Crystal	Space group	System	Theory	Result	experiment
rhombohedral YGd3O6	R-3	-	hybrid DFT (HSE06)	theoretical largest eigenvalue gap in the neighborhood of the Fermi level 5.420 eV; theoretical energy gap between occupied and unoccupied states 5.420 eV; highest spin magnetic moment among all atomic sites 6.927 μB	-
triclinic NiBa2Te4O10Cl2	P-1	-	DSH	theoretical largest eigenvalue gap in the neighborhood of the Fermi level 6.077 eV; theoretical energy gap between occupied and unoccupied states 6.077 eV; highest spin magnetic moment among all atomic sites 1.819 μB	-
orthorhombic Cs2GeP2	Ibam	neutral P vacancy, 30-atom cell	hybrid DFT (HSE06)	theoretical largest eigenvalue gap in the neighborhood of the Fermi level 0.880 eV; theoretical energy gap between occupied and unoccupied states 0.880 eV; total magnetic moment per cell 1 μB; highest spin magnetic moment among all atomic sites 0.167 μB	-
triclinic ordered WSe1.5Te0.5	P1	As at the Se position (site 6 of 6), 1 in 12	r2SCAN+D3(BJ)-ATM	theoretical largest eigenvalue gap in the neighborhood of the Fermi level 0.859 eV; theoretical energy gap between occupied and unoccupied states 0.000 eV	-
orthorhombic iron(II) sulfate	Pnma	Ga at the Fe position, 1 in 8	DFT-PBEsol	theoretical largest eigenvalue gap in the neighborhood of the Fermi level 0.430 eV; theoretical energy gap between occupied and unoccupied states 0.000 eV	-
monoclinic ordered CaSn0.5Ge0.5Te2	P2/m	-	MS0	theoretical largest eigenvalue gap in the neighborhood of the Fermi level 1.261 eV; theoretical energy gap between occupied and unoccupied states 1.261 eV	-
monoclinic ordered HgGeP1.5As0.5	C2	-	hybrid DFT (HSE06)	theoretical largest eigenvalue gap in the neighborhood of the Fermi level 0.533 eV; theoretical energy gap between occupied and unoccupied states 0.533 eV	-
monoclinic ThCaRb2Se4	P2/m	-	hybrid DFT (HSE06)	theoretical largest eigenvalue gap in the neighborhood of the Fermi level 2.781 eV; theoretical energy gap between occupied and unoccupied states 2.781 eV	-
tetragonal mercury indium sulfide	I4_1/amd	-	hybrid DFT (HSE06)	theoretical largest eigenvalue gap in the neighborhood of the Fermi level 1.429 eV; theoretical energy gap between occupied and unoccupied states 1.429 eV	HgIn2S4 (spinel, Fd-3m): band gap = 2.0 eV (300 K, direct, optical)
cubic FeTl2LiF6	Fm-3m	-	B3LYP	theoretical largest eigenvalue gap in the neighborhood of the Fermi level 3.832 eV; theoretical energy gap between occupied and unoccupied states 3.832 eV; highest spin magnetic moment among all atomic sites 4.215 μB	-
monoclinic lanthanum yttrium sulfide	P2_1/m	-	DFT (r2SCAN)	theoretical largest eigenvalue gap in the neighborhood of the Fermi level 1.273 eV; theoretical energy gap between occupied and unoccupied states 1.273 eV	-
GdTlS2	R-3m	P substituting for S, 25% P	hybrid DFT (HSE06)	theoretical largest eigenvalue gap in the neighborhood of the Fermi level 0.310 eV; theoretical energy gap between occupied and unoccupied states 0.000 eV	-